{"formula": "Fe₅Si₃", "sg": "P6₃/mcm", "xc": "optPBE-vdW", "electronic DOS in a window of about ±0.4 eV centered on the Fermi energy [states/eV per atom]": 0.902, "spin polarization near EF [%]": -28.05, "maximum local spin moment [Bohr magnetons]": 1.641, "measured": "ordered moment = 1.05 μB (Mn5Si3 type, for Fe, one of two inequivalent Fe sites)"}
{"formula": "BaPt₂Ga₂", "sg": "I4/mmm", "case": "substitutional strontium impurity at the barium site, 1 in 5", "xc": "SG4", "electronic DOS in a window of about ±0.4 eV centered on the Fermi energy [states/eV per atom]": 0.529}